DFT results

lithium platinate (Li2PtO3) (C2/m, no. 12)
functional: r2SCAN
average volume per atom: 9 Å³/atom

TbTh2Al6 (P6/mmm, no. 191)
functional: r2SCAN
average volume per atom: 22 Å³/atom

ZrGeTe3 (R-3)
functional: r2SCAN+rVV10
average volume per atom: 31 Å³/atom

La3GdO6 (P3m1, no. 156)
functional: r2SCAN
average volume per atom: 16 Å³/atom